mBEEF run on RbNaCdTe2 (space group I-4m2) finished: hole mass (harmonic mean over directions) = 0.573 m_e